DFT (r2SCAN) gives Ti6CuAl5 (Cmmm) a nearest neighbours (Cu–Al) of 2.71 Å, a nearest neighbours (Al–Al) of 2.76 Å and a nearest neighbours (Ti–Ti) of 2.77 Å.
r2SCAN+rVV10 predicts that Rb3AcBi2Se6 (C2/m) has a nearest neighbours (Bi–Se) of 2.98 Å, a nearest neighbours (Ac–Se) of 3.10 Å and a nearest neighbours (Rb–Se) of 3.37 Å.
DFT (r2SCAN) gives Pd8Zn2As (Immm) a nearest neighbours (Pd–As) of 2.40 Å, a nearest neighbours (Pd–Zn) of 2.65 Å and a nearest neighbours (Pd–Pd) of 2.70 Å.
r2SCAN+rVV10 predicts that C16H17ClN2O4 (P-1) has a nearest neighbours (C–H) of 1.08 Å, a nearest neighbours (C–O) of 1.21 Å, a nearest neighbours (N–N) of 1.33 Å, a nearest neighbours (C–N) of 1.35 Å, a nearest neighbours (C–C) of 1.38 Å and a nearest neighbours (C–Cl) of 1.74 Å.
r2SCAN+rVV10 predicts that C14H18F4I2N2S2 (P-1) has a nearest neighbours (H–N) of 1.02 Å, a nearest neighbours (C–H) of 1.09 Å, a nearest neighbours (C–F) of 1.34 Å, a nearest neighbours (C–C) of 1.38 Å, a nearest neighbours (C–S) of 1.81 Å and a nearest neighbours (C–I) of 2.12 Å.
r2SCAN+U+rVV10 gives C14H26Mo2N3NaO17 (P1) a nearest neighbours (O–H) of 0.97 Å, a nearest neighbours (C–H) of 1.09 Å, a nearest neighbours (C–O) of 1.22 Å, a nearest neighbours (C–N) of 1.47 Å, a nearest neighbours (Mo–O) of 1.69 Å and a nearest neighbours (Na–O) of 2.24 Å.
r2SCAN+rVV10 gives Cs2MnHfSe4 (Fddd) a nearest neighbours (Hf–Se) of 2.50 Å, a nearest neighbours (Mn–Se) of 2.54 Å and a nearest neighbours (Cs–Se) of 3.78 Å.
DFT (r2SCAN) gives Cu3SnSe3S (Cm) a nearest neighbours (Cu–S) of 2.26 Å, a nearest neighbours (Cu–Se) of 2.40 Å and a nearest neighbours (Sn–S) of 2.47 Å.
DFT (r2SCAN) gives TiTa2VC4 (P2/m) a nearest neighbours (V–C) of 2.16 Å, a nearest neighbours (Ti–C) of 2.17 Å and a nearest neighbours (Ta–C) of 2.19 Å.
DFT (r2SCAN) gives Ni9GaSi2 (P4/mmm) a nearest neighbours (Ni–Si) of 2.42 Å, a nearest neighbours (Ni–Ni) of 2.44 Å and a nearest neighbours (Ni–Ga) of 2.47 Å.
r2SCAN+U gives Sr3Fe2RhO9 (P-3m1) a nearest neighbours (Fe–O) of 1.91 Å, a nearest neighbours (Rh–O) of 1.92 Å and a nearest neighbours (Sr–O) of 2.77 Å.
r2SCAN+U gives MnInF5 (C2/c) a nearest neighbours (Mn–F) of 2.02 Å and a nearest neighbours (In–F) of 2.04 Å.
DFT (r2SCAN) gives Li20Si3P3S23Cl (Pm) a nearest neighbours (P–S) of 2.03 Å, a nearest neighbours (Si–S) of 2.08 Å, a nearest neighbours (Si–Cl) of 2.27 Å and a nearest neighbours (Li–S) of 2.36 Å.
DFT (r2SCAN) predicts that W2N3 (Cm) has a nearest neighbours (W–N) of 1.98 Å.
r2SCAN+U gives Bi2MnTiO6 (R3) a nearest neighbours (Ti–O) of 1.89 Å, a nearest neighbours (Mn–O) of 2.09 Å and a nearest neighbours (Bi–O) of 2.23 Å.
r2SCAN+rVV10 gives Rb2Ag2US4 (C2/m) a nearest neighbours (Ag–S) of 2.51 Å, a nearest neighbours (U–S) of 2.72 Å and a nearest neighbours (Rb–S) of 3.35 Å.